Formula	Space group	Theory	Result
Ca3I8K2	No. 12	r²SCAN+rVV10	net magnetic moment μ 0.00 μB/atom
Ba4F6O	No. 111	diffusion Monte Carlo on cohesion (with LDA's fixed nodes, against r²SCAN)	change in cohesive energy on going from DFT to diffusion QMC -0.06 eV/atom